First-principles data

Within HSE, gallium tantalate [C2/m, No. 12] is found to have a calculated smallest direct gap of 6.053 eV.